First-principles data

bare TiN(100), surface N atom (bonded to 5 Ti, and to Hf of the adsorbate; 0.2 Å above the adsorbate-free surface's top heavy atom) beside intact adsorbed HfBr4, coverage 0.86 per nm² | r2SCAN on r2SCAN+rVV10 geometries | Bader charge of N (ground state): -1.87 e | Bader charge of N (with the core hole, counting its charge): -1.55 e
O vacancy with added F near the amorphous SiO₂/amorphous InGaZnO₄ interface (model 2), in the amorphous InGaZnO₄, 0.5 Å away from interface 1 | HISS (remark: one site in one model; shallow levels aren't counted) | stable charge across the gap of amorphous InGaZnO4: 1 e
WF₃(NH₂) → WF₂(NH₂) + F (gas phase) | r2SCAN-D4//ωB97X-D3(BJ) (remark: not checked against measurements; a ground state's spin is unsure) | bond dissociation energy at 0 K: 5.30 eV
aqueous cleavage of the Si-O bond of Si(OH)2-O in the ring Si(OH)2O(Si(OH)2O) (a cluster model of strained SiO2) by water (helped by H3PO4), 1 M etchant, 3 more waters treated explicitly, associative channel | r2SCAN-D4/SMD//B3LYP-D4 (remark: this method missed its lab check; in ωB97M-V/SMD it lies below a neighboring minimum, so is no barrier from that side) | Gibbs energy of the second transition state relative to the separated reactants (H transfer, 25 °C): 3.2 kJ/mol | Gibbs energy of the third transition state relative to the separated reactants (Si-O breaks and H transfer, 25 °C): 0.9 kJ/mol
uncovered monoclinic HfO₂ (001), etch step Cl2(g) → Cl (on 1 Hf and 1 O) + Cl (on 2 Hf) (Cl2 breaking its Cl-Cl bond), in-plane supercell area: 1.06 nm2 | r2SCAN+rVV10 (remark: the saddle covers only a later part of the step; the saddle may be that of another motion; the surface is metastable, as it has a lower form) | Bader charge of the reacting Hf atom at the transition state: 2.65 e | Bader charge of the reacting O atom at the transition state: -0.93 e
hydroxylated α-Al₂O₃(0001) surface with 15.3 bridging OH groups per nm², band of the Mo-O stretch of O bonded to Al and Mo (one mode per cell) at the reacting site before the step O-H* + O-MoF5* → (O)2MoF4* + HF (earlier: MoF6 binds at O-H and loses F as HF), slab model with a cell area of 1.4 nm² | rev-vdW-DF2 (remark: such values missed their lab check in r2SCAN+rVV10) | harmonic wavenumber: 839 cm-1
gaseous CHFClI, name: chlorofluoroiodomethane | r2SCAN-D4//ωB97X-D3(BJ) | adiabatic ionization energy: 9.67 eV
reaction 2 Al(CH3CH(CH2)CH3)3(g) + Ir(C2H4)2Cp(g) → IrAl(s) + AlCp(g) + 6 CH3C(CH2)CH3(g) + 2 C2H4(g) + 3 H2(g) | CCSD(T) with measured sublimation enthalpies and rev-vdW-DF2's formation energy of the solid | reaction enthalpy at 298 K: 2.94 eV
reaction Rh(Me-amd)* → Rh(CH3NC(CH2)NCH3)* + H* on Si-terminated MnP-type RhSi(011) (axes b < a < c), Me-amd: N,N'-dimethylacetamidinate | rev-vdW-DF2 | C-H distance in the transition state (breaking bond): 1.80 Å | magnitude of the transition state's imaginary frequency (rigid slab): 551 cm-1 | net Bader charge on the adsorbate in the transition state: -1.57 e | zero-point correction to the forward barrier: -0.17 eV
Ir(111)-(2×2) with 0.25 ML of O in fcc sites, O atom (bonded to H and C; donating an H bond to O) of intact adsorbed HCOOH, adsorbed at an areal density of 0.98/nm² | PBEsol ΔSCF on r2SCAN+rVV10 geometries (remark: not checked against measurements) | core-level O 1s binding-energy shift (relative to O bonded to H and C in gaseous HCOOH, after adding the adsorbate-free surface's work function): -1.88 eV
bare W(110), reaction Ru(tmm)(CO)3 → C7H5O3Ru* + H* (by C-H scission; Ru(tmm)(CO)3 = tricarbonyl(trimethylenemethane)ruthenium) at a full inhibitor layer of (dimethylamino)trimethylsilane (bound by SiMe3(NMe2) → SiC5H14N* + ½ H2; 2.0 per nm²), less one molecule per cell,, 1.48 nm² cell, gas at 10 Pa | transition-state theory on optB88-vdW//r2SCAN+rVV10 (remark: not checked against measurements; with estimated vibrations) | log10 of the net rate per site in s⁻¹, ignoring competing reactions (150 °C): 4.2 | log10 of the net rate per site in s⁻¹, ignoring competing reactions (250 °C): 4.2 | log10 of the net rate per site in s⁻¹, ignoring competing reactions (350 °C): 4.1
adsorbed atomic F on Si-terminated NbSi₂(101̄2) | detailed balance with unit sticking on optB88-vdW//rev-vdW-DF2 (remark: the same calculation in rev-vdW-DF2 missed its lab check on binding energies) | log10 of the desorption rate constant in s⁻¹ (200 °C): -39.4 | log10 of the desorption rate constant in s⁻¹ (300 °C): -29.9 | log10 of the desorption rate constant in s⁻¹ (400 °C): -23.3
Ta(NH₂)Br₂_ads → Ta(HBr)(NH)Br_ads on TaN(101̄1) (ε phase, N surface termination) | rev-vdW-DF2 (remark: this method puts whole depositions too far uphill) | reaction energy (each species adsorbed separately): 1.54 eV
Sn₂Ga₃Ni₅ [Cmcm], crystal structure from r2SCAN, cell edges a, c, b in order of increasing length | r2SCAN + Boltzmann transport with a constant mean free path (remark: this method missed its lab check; so anisotropic that a polycrystal's value can lie far from the mean) | apparent carrier density from the size of the mean Hall coefficient at 295 K: 4.99 ×10²² cm⁻³ | Hall mobility at 295 K per nm of mean free path: 0.949 cm²/(V s)
reaction Ru(CH2CHCHCH2)(PhEt)* → Ru(cyclo[C(CHCH3)CHCHCHCHCH])(CH2CHCHCH2)* + H* on Ru(0001), PhEt: ethylbenzene | optB88-vdW//rev-vdW-DF2 (remark: this method puts whole depositions too far uphill) | reaction energy (each species adsorbed separately): -1.06 eV
5-layer stack of WS2 in AbA BcB CbC AcA CaC stacking, stacking written from the bottom layer up, anion sites capitalized | DFT (LDA) (remark: not checked against measurements) | mean electrostatic potential at layer 2's atoms minus layer 1's (from the bottom): -67.0 mV | mean electrostatic potential at layer 3's atoms minus layer 2's (from the bottom): -0.1 mV | mean electrostatic potential at layer 4's atoms minus layer 3's (from the bottom): 78.1 mV | mean electrostatic potential at layer 5's atoms minus layer 4's (from the bottom): -12.2 mV